{"formula": "monoclinic Nb2O5 (niobium pentoxide)", "sg": "P21/m", "xc": "HSE06+D3", "average Nb nearest-neighbor distance [Å]": 1.735}